First-principles data

Ir5Pt in Cmmm, -1% biaxial strain in the (001) plane | DFT (r2SCAN) | longest Ir bond length in the first coordination shell 2.760 Å | (001) out-of-plane strain 0.845 %